the aqueous cleavage of the Sn-O bond of Sn(OH)3-OSn(OH)3 (a cluster model of SnO2) by HF2⁻ with NH4⁺, 3 further explicit waters, etchant at 1 mol/L, its parts already together, a path on which the metal first binds the new group | ωB97M-V/SMD//B3LYP-D4 (remark: this method missed its lab check; the change with temperature is unreliable; the metal has fewer neighbors than in many solids, so may react far more easily than its film; the metal may hold too few waters; ωB97M-V's barriers on metals are below measured ones; forms with a further bridge, which can be much lower, were left out) | Gibbs energy barrier at 80 °C (largest rise from the reactants or any minimum reached first): 54.7 kJ/mol | log10 of the Eyring rate per bond in s⁻¹ (80 °C, 1 mol/L of preassociated etchant): 4.8
H<sub>3</sub>O⁺-assisted hydrolysis of Si(OH)<sub>2</sub>F–OSi(OH)<sub>3</sub> (a cluster mimicking SiO<sub>2</sub>) at the Si–O bond in water, 3 extra explicit H2O, [etchant] = 1 M, associative pathway | ωB97M-V/SMD//B3LYP-D4 (remark: this method missed its lab check; the change with temperature is unreliable; probably too high, as the hydronium must stay beside the bond) | Gibbs energy barrier at 80 °C (largest rise from the reactants or any minimum reached first): 94.5 kJ/mol | log10 of the Eyring rate per bond in s⁻¹ (80 °C, 1 mol/L of etchant): -1.1 | Gibbs energy barrier at 160 °C (largest rise from the reactants or any minimum reached first): 114.4 kJ/mol | log10 of the Eyring rate per bond in s⁻¹ (160 °C, 1 mol/L of etchant): -0.8